Calculated properties

Crystal & Space group & Case & Method & Remark & Result \\
\hline
bare W(100) & - & one impact of a neutral 8 eV He atom, incident along the normal, on a line that passes 1.21 Å from W at the top and 1.58 Å from W at the top, slab at 0 K, at the moment of the greatest force on the projectile & r2SCAN+rVV10 on r2SCAN geometries & not checked against measurements; one trajectory, not a mean & potential energy referenced to the undisturbed surface and a distant projectile 7.20 eV \\
gas-phase electron-impact dissociative ionization InOF + e⁻ → O⁺ + InF + 2e⁻ & - & - & B2GP-PLYP-D3(BJ)//ωB97X-D3(BJ) & not checked against measurements & thermodynamic threshold (T = 0 K) 15.64 eV \\
amorphous 1:1:4 indium-gallium-zinc oxide & - & Zn atom (with a share of the trapped electrons; neighbours O at 1.97, 2.05 and 2.07 Å; nearest metal Zn at 2.50 Å; 1.58 Å from the defect) at an O vacancy holding one H (charge -1; as H on metal; the missing O was bonded to 4 Zn; nearest metals Zn at 1.1 Å, Zn at 1.6 Å, Zn at 2.2 Å, Zn at 3.2 Å and Zn at 3.3 Å) & r²SCAN & such values missed their lab check; a learned potential made the glass; metals trap two of the electrons, and in HSE06 such forms are almost never as stable as charge +1; includes a lasting rearrangement of the glass & ⁶⁷Zn C_Q -11.6 MHz; EFG asymmetry parameter η 0.07 \\
cleavage of the Ga–O bond of the gallium silicate cluster model Ga(OH)2(H2O)-OSi(OH)3 by HF2⁻ in water & - & with 3 extra explicit water molecules and 1 M etchant, route where the new group first attaches to the metal & LC-ωPBE-D3(BJ)/SMD//B3LYP-D4 & this method missed its lab check; includes the metal's uptake of water; the metal may hold too few waters; forms with a further bridge, which can be much lower, were left out & free energy of the pre-reaction complex with respect to the isolated reactants at 25 °C -12.9 kJ/mol; free energy of TS1 (Ga–F formation with H transfer) relative to the isolated reactants at 25 °C 11.6 kJ/mol; relative free energy ΔG of IM1 at 25 °C (bond still intact, new ligand other than water at the metal centre, separated reactants taken as zero) -31.0 kJ/mol; G_rel(TS2) at 25 °C (Ga–F bond making, isolated reactants = 0) 3.5 kJ/mol; second-intermediate free energy referenced to the free reactants (bond not yet broken, entering group other than water bonded to the metal, 25 °C) -35.0 kJ/mol; ΔG‡ for H transfer via TS3 measured from the separated reactants at 25 °C -1.7 kJ/mol \\
Ir(111), with a quarter layer of O in fcc hollows (2×2) & - & etch step *Ir + *OH + HBr(g) → *Ir-Br + H2O(g) (HBr turning OH into H2O; once the site has reacted with 1 HBr), simulation cell with a 1.02 nm² cross-section parallel to the surface & r2SCAN+rVV10 & not checked against measurements; the reference surface relaxed to a lower form & binding energy of the reactant on the surface before reaction (negative if bound) -0.87 eV; ΔEr from isolated reactants to desorbed products -1.58 eV; ΔE_rxn (separated reactants → adsorbed products, before desorption) -2.27 eV; desorption energy of the product molecule 0.68 eV \\
SiF2Br⁺ formation from gas-phase SiHF2Br (e⁻ + SiHF2Br → SiF2Br⁺ + H + 2e⁻) & - & - & ωB97M-V//ωB97X-D3(BJ) & not checked against measurements & thermodynamic threshold (T = 0 K) 12.38 eV \\
direct dissociation of CH* to adsorbed C and adsorbed H over Rh(111) & - & - & r2SCAN+rVV10//rev-vdW-DF2 & the same calculation in rev-vdW-DF2 missed its lab check; the slab's lower magnetic state isn't used & Ea from the adsorbed reactant 0.98 eV \\
bare MnO(100) & - & reaction Mn* + Zn(CH3)2(g) → [1 Zn in Mn's place]* + Mn(CH3)2(g) at a top Mn atom (originally bonded to 5 O), 1.35 nm² cell & r2SCAN+rVV10 & not checked against measurements & reaction energy for the conversion step 2.16 eV \\
amorphous 4:1:1 indium-gallium-zinc oxide & - & O atom (bonded to 3 In and 1 Zn at 2.02 to 2.25 Å), melt-quench model no. 4, without defects & LAK on r2SCAN geometries & such values missed their lab check; a learned potential made the glass & ¹⁷O quadrupolar coupling constant C_Q 1.44 MHz \\
gaseous GaF3(NCMe) & - & name: (acetonitrile)trifluorogallium & ωB97M-V//ωB97X-D3(BJ) & not checked against measurements & IP_ad 11.75 eV; adiabatic electron affinity 1.10 eV; vertical detachment energy of the anion 2.93 eV \\
hydroxylated (0001) surface of α-Al2O3 with a bridging OH density of 15.3 nm⁻² & - & surface O atom (bonded to H and 2 Al, and to Zr of the adsorbate; level with the adsorbate-free surface's top heavy atom) beside the adsorbed product of the step O-H* + O-Zr(NMe2)3* → (O)2Zr(NMe2)2* + HNMe2 (earlier: Zr(NMe2)4 binds at O-H and loses NMe2 as HNMe2), surface coverage 0.73 nm⁻² & PBEsol ΔSCF on r2SCAN+rVV10 geometries & its lab check passed, but had no case like this; the product may have lower forms & O 1s core ionization energy (relative to the vacuum level of the surface with no adsorbate, calibrated using one experimental peak) 536.14 eV; O 1s binding energy shift relative to the substrate peak 1.80 eV \\
gas-phase dissociative ionization e⁻ + GaMe(NMe2) → GaMe⁺ + NMe2 + 2 e⁻ & - & - & ωB97M-V//ωB97X-D3(BJ) & not checked against measurements & thermodynamic threshold (T = 0 K) 9.28 eV \\
tetragonal La3Ni2B2N3 & I4/mmm, No. 139 & r2SCAN-relaxed structure & r2SCAN + SOC + Boltzmann transport with a constant mean free path & the same calculation in r2SCAN missed its lab check; so anisotropic that a polycrystal's value can lie far from the mean & nH(295 K) from the magnitude of the mean Hall coefficient 1.90 ×10²² cm⁻³; μH(295 K) per nm of mean free path 2.21 cm²/Vs \\
amorphous 2:3:1 indium-gallium-zinc oxide & - & metal with a share of the trapped electrons at interstitial H (charge -1; with two electrons trapped on metals) & HSE06 ΔSCF on r2SCAN geometries & not checked against measurements; a learned potential made the glass; without the cell's charged background, about 0.2 eV higher per unit of positive charge; some sites may ionize in a larger cell; some sites include a lasting rearrangement of the glass; most sites are probably less stable than at charge +1 & mean shift in Ga 2p core-electron binding energy (ΔCEBE) across 7 sites where the atom is gallium, measured from that element's average in the defect-free film -0.70 eV; lowest Ga 2p binding energy shift among 7 Ga sites with respect to the Ga average in the defect-free film -0.88 eV; Ga 2p core-level binding energy shift relative to the Ga average in the defect-free film (maximum over 7 sites where the atom is Ga) -0.34 eV \\
GaN in the flat-layer P6_3/mmc-type hexagonal structure (planarity imposed), with Zn on 16.7% and Ti on 16.7% of cation sites & - & relaxed lattice parameters and positions (zero stress), one Ga32Zn8Ti8N48 SQS, no configurational averaging & r²SCAN & not checked against measurements & a 3.347 Å; c 4.642 Å \\
gas-phase dissociation Hf(SiH3)(OMe)3⁺ → Hf(SiH3)(OMe)2⁺ + OCH3 & - & - & ωB97M-V//ωB97X-D3(BJ) & not checked against measurements & fragmentation energy at 0 K 3.49 eV \\